Computed values

[r2SCAN] low-density a-InGaZnO4 (ρ = 5.24 g/cm³), In atom (bonded to 5 O; 3.80 Å from the defect) at interstitial H (charge -1; as H on metal; nearest metals In at 1.8 Å, In at 1.9 Å, Zn at 2.8 Å, Zn at 3.0 Å and Zn at 3.3 Å) (remark: not checked against measurements; a learned potential made the glass; usually not the lowest form at this charge; includes a lasting rearrangement of the glass; without the cell's charged background, about 0.2 eV higher per unit of positive charge; with the core hole its sign may differ): initial-state In 1s binding-energy shift (relative to its element's mean in the defect-free film) = -0.72 eV, initial-state In 1s binding-energy shift (relative to the same atom without the defect) = -0.15 eV